wurtzite AlN [P63mc], C on N's site next to Hf on Al's site, charge +1, spin 1/2, about C3v symmetry, nucleus: N with 4 Al at 1.90 to 1.95 Å, 5.09 Å from the atom with the most spin by HSE06 → ¹⁴N Fermi contact hyperfine constant 0.47 MHz, ¹⁴N anisotropic hyperfine constant b (A∥ = a + 2b) 0.47 MHz, e²Qq/h (¹⁴N) 0.49 MHz, ηQ 0.00, N↑ − N↓ in the atom's Voronoi cell 0.008 electrons, site-projected net spin of p character (PAW sphere) 0.006 electrons